DFT results

Calculations on CsRb3Os2O8 (cesium rubidium osmium oxide) [P-3m1] with r2SCAN yield a dNN(Os–O) of 1.77 angstrom, a dNN(Rb–O) of 2.63 angstrom and a dNN(Cs–O) of 2.90 angstrom.
Calculations on Ir2WGa intermetallic [P4/mmm] with r2SCAN yield a dNN(Ir–Ga) of 2.64 angstrom and a dNN(Ir–W) of 2.74 angstrom.
With r2SCAN, we obtain for BaAgAu2In [I-4m2] a dNN(Au–Au) of 2.80 angstrom, a dNN(Ag–Au) of 2.84 angstrom, a dNN(Au–In) of 2.84 angstrom and a dNN(Ba–Au) of 3.45 angstrom.
Calculations on BaSrFe4O8 (barium strontium iron oxide) [Imm2] with r2SCAN+U yield a dNN(Fe–O) of 1.86 angstrom, a dNN(Sr–O) of 2.55 angstrom and a dNN(Ba–O) of 2.74 angstrom.
Calculations on Zr3Nb2Sn3 [P63/mcm] with r2SCAN yield a dNN(Nb–Nb) of 2.81 angstrom and a dNN(Zr–Sn) of 2.90 angstrom.
With r2SCAN, we obtain for Sc4PdGa12 intermetallic [Im-3m] a dNN(Pd–Ga) of 2.47 angstrom, a dNN(Ga–Ga) of 2.69 angstrom and a dNN(Sc–Ga) of 2.94 angstrom.
Calculations on K3Li(SeO3)2 [P-3m1] with r2SCAN yield a dNN(Se–O) of 1.69 angstrom, a dNN(Li–O) of 2.29 angstrom and a dNN(K–O) of 2.72 angstrom.
With r2SCAN, we obtain for ZrPdIn5 [P4/mmm] a dNN(Pd–In) of 2.77 angstrom, a dNN(In–In) of 3.01 angstrom and a dNN(Zr–In) of 3.12 angstrom.
Calculations on La2Ru intermetallic [P42/mnm] with r2SCAN yield a dNN(La–Ru) of 2.85 angstrom.
Calculations on Ba2Ag6As5 (barium silver arsenide) [I4/mmm] with r2SCAN yield a dNN(As–As) of 2.51 angstrom, a dNN(Ag–As) of 2.72 angstrom and a dNN(Ba–As) of 3.44 angstrom.
With r2SCAN, we obtain for Sc8CuTe3 (scandium copper telluride) [Pm] a dNN(Sc–Cu) of 2.73 angstrom and a dNN(Sc–Te) of 2.85 angstrom.
Calculations on MgVP2O7 [P-1] with r2SCAN+U yield a dNN(P–O) of 1.52 angstrom, a dNN(Mg–O) of 2.06 angstrom and a dNN(V–O) of 2.10 angstrom.
Calculations on Rb3Na3MnBr8 (rubidium sodium manganese bromide) [R-3m] with r2SCAN+U+rVV10 yield a dNN(Mn–Br) of 2.74 angstrom, a dNN(Na–Br) of 2.96 angstrom and a dNN(Rb–Br) of 3.35 angstrom.
Calculations on BaCuZn intermetallic [P63/mmc] with r2SCAN yield a dNN(Cu–Zn) of 2.58 angstrom and a dNN(Ba–Zn) of 3.45 angstrom.
With r2SCAN, we obtain for VRuP (vanadium ruthenium phosphide) [Pnma] a dNN(Ru–P) of 2.30 angstrom and a dNN(V–P) of 2.53 angstrom.
With r2SCAN, we obtain for Fr2RbInF6 (francium rubidium indium fluoride) [Fm-3m] a dNN(In–F) of 2.08 angstrom, a dNN(Rb–F) of 2.68 angstrom and a dNN(Fr–F) of 3.38 angstrom.
With r2SCAN, we obtain for MgIn3Sn2 [Cmmm] a dNN(In–Sn) of 3.21 angstrom and a dNN(Mg–In) of 3.21 angstrom.
With r2SCAN, we obtain for AgGaO5S [C2/c] a dNN(S–O) of 1.48 angstrom, a dNN(Ga–O) of 1.79 angstrom and a dNN(Ag–O) of 2.30 angstrom.
Calculations on CdAc6Ge2S14 [P3] with r2SCAN+rVV10 yield a dNN(Ge–S) of 2.18 angstrom, a dNN(Cd–S) of 2.74 angstrom and a dNN(Ac–S) of 2.98 angstrom.
Calculations on CuMgPtO4 [Imma] with r2SCAN yield a dNN(Cu–O) of 1.89 angstrom, a dNN(Pt–O) of 2.01 angstrom and a dNN(Mg–O) of 2.06 angstrom.
Calculations on K2Cu2ZrTe4 (potassium copper zirconium telluride) [C222] with r2SCAN+rVV10 yield a dNN(Cu–Te) of 2.65 angstrom, a dNN(Zr–Te) of 2.73 angstrom and a dNN(K–Te) of 3.64 angstrom.
Calculations on TaFe4Pt intermetallic [F-43m] with r2SCAN yield a dNN(Fe–Fe) of 2.38 angstrom, a dNN(Fe–Pt) of 2.81 angstrom and a dNN(Ta–Fe) of 2.81 angstrom.
Calculations on Ta2Nb3Au intermetallic [P4/mmm] with r2SCAN yield a dNN(Ta–Nb) of 2.82 angstrom and a dNN(Nb–Au) of 2.88 angstrom.
Calculations on MnPt5Zn4 intermetallic [P4/mmm] with r2SCAN yield a dNN(Pt–Zn) of 2.66 angstrom and a dNN(Mn–Pt) of 2.72 angstrom.
Calculations on Y2Ni2Al intermetallic [Cmmm] with r2SCAN yield a dNN(Ni–Ni) of 2.42 angstrom, a dNN(Ni–Al) of 2.66 angstrom and a dNN(Y–Ni) of 2.80 angstrom.
Calculations on C18H34N4NiO14 [P-1] with r2SCAN+rVV10 yield a dNN(Ni–O) of 2.02 angstrom.
With r2SCAN, we obtain for ZrNi2Ir intermetallic [P4/mmm] a dNN(Ni–Ni) of 2.69 angstrom and a dNN(Zr–Ir) of 2.69 angstrom.
With r2SCAN, we obtain for Sc3MgCu8 intermetallic [P3m1] a dNN(Cu–Cu) of 2.46 angstrom, a dNN(Sc–Cu) of 2.84 angstrom and a dNN(Mg–Cu) of 2.85 angstrom.
With r2SCAN, we obtain for LaAgAs2 (lanthanum silver arsenide) [Fmm2] a dNN(As–As) of 2.50 angstrom, a dNN(Ag–As) of 2.76 angstrom and a dNN(La–As) of 3.09 angstrom.
With r2SCAN+rVV10, we obtain for CuK2Br2Cl [Cmcm] a dNN(Cu–Br) of 2.38 angstrom, a dNN(Cu–Cl) of 2.42 angstrom and a dNN(K–Cl) of 3.09 angstrom.
With r2SCAN, we obtain for Y2MnRu3 intermetallic [R-3m] a dNN(Mn–Ru) of 2.65 angstrom and a dNN(Y–Ru) of 3.12 angstrom.
Calculations on CaYAgGe (calcium yttrium silver germanide) [F-43m] with r2SCAN yield a dNN(Ca–Ag) of 3.12 angstrom, a dNN(Ca–Ge) of 3.12 angstrom and a dNN(Y–Ag) of 3.12 angstrom.